{"compound": "Sr-Nb co-doped m-HfO₂ (P21/c), 3.12 cat% Sr and 6.25 cat% Nb", "system": "stress-free, one quasi-random Hf29Nb2SrO64 cell", "method": "r²SCAN+rVV10", "remark": "not checked against measurements", "bulk modulus K (VRH) [GPa]": 180, "shear modulus G (VRH) [GPa]": 100}